DFT results

Formula & System & Method & Result \\
\hline
gaseous Ga(O)Me⁻ & doublet, anion of: methyloxogallium & ωB97X-D3(BJ) & Ga Hirshfeld charge 0.01 e; O Hirshfeld charge -0.69 e; total Hirshfeld charge of the methyl group -0.31 e; Hirshfeld spin density on Ga 0.62; Hirshfeld spin density on O 0.19; spin population on the CH₃ ligand from Hirshfeld analysis 0.19 \\
gaseous Ga(SiCl3)Cl2 & name: dichloro(trichlorosilyl)gallium & ωB97X-D3(BJ) & Ga Hirshfeld charge 0.41 e; Hirshfeld charge on the trichlorosilyl ligand -0.02 e; Hirshfeld charge of each terminal chlorine attached directly to the central gallium -0.20 e \\